First-principles data

CdSrAsI (space group R-3m) / r²SCAN+rVV10 / unsigned quadrupole coupling constant (QCC) of I: 51.6 MHz / highest-frequency I NQR line: 15.5 MHz
TlNpO5C (space group P6_3/mmc) / r2SCAN / calculated bandgap: 1.73 eV
hydrazinium pentazolate ((N2H5)(N5)) (space group P2_1/c) / r²SCAN+rVV10 / number of 2p electrons per nitrogen atom in filled states: 3.4 / band center ε_2p − E_VBM of occupied N states: -3.85 eV / number of 1s electrons per hydrogen atom in filled states: 0.5 / band center ε_1s − E_VBM of occupied H states: -6.26 eV
HgNa2Se2 (space group I4/mmm) / r²SCAN+rVV10 / in-plane (ab) hole effective mass: 0.87 m0 / m_h* along c: 1.5 m0
FeHfB4 (space group Cmmm) / r2SCAN / shear modulus: 203 GPa / Young's modulus of elasticity: 472 GPa / Poisson's ratio: 0.17 / mass per unit volume: 8.92 g/cc / B: 229 GPa / elastic anisotropy (universal index): 0.21
Co3SrSi7 (space group R-3c) / r2SCAN / real part ε_1 of the complex permittivity for 633 nm light: 15 / optical dielectric constant (imaginary part, 633 nm): 21
PuLuO4 (space group P4/mmm) / r²SCAN shifted to the HSE06 gap / static refractive index n(0): 2.55 / high-frequency dielectric constant ε_∞: 6.51 / real part of the complex refractive index at 589 nm: 3.17 / Δn(λ → ∞): 0.171 / Δn(589 nm): 0.592 / lowest photon energy with direct absorption coefficient α_dir ≥ 1 μm⁻¹: 1.81 eV
Ca2Ba3Sb4 (space group C2/m) / r²SCAN+rVV10 / L* value: 69 / redness (a*): -2 / yellowness (b*): 0.00 / CIELAB chroma C*: 2
Mo4W3Ta (space group Pmmm) / r2SCAN / average Ta Bader charge: 0.70 e / average W Bader charge: -0.11 e / average Mo Bader charge: -0.09 e
CoMg2B6 (space group Pbam) / r2SCAN / average Mg Bader charge: 1.70 e / average Co Bader charge: 0.26 e / average B Bader charge: -0.61 e
Rh3LaC (space group Pm-3m) / r2SCAN / unscreened Drude plasma frequency ħω_p: 3.00 eV / lowest plasmon energy: 7.50 eV / solar absorptance α_s (opaque): 50 % / visible light transmission (VLT) through a 10 nm film: 19 % / interband ε_2 averaged over 800–2500 nm: 21
Al2Ir2Mn2TaZr (space group P-4m2) / r2SCAN / L* value: 74 / redness (a*): 0.00 / yellowness (b*): 3 / CIELAB chroma C*: 3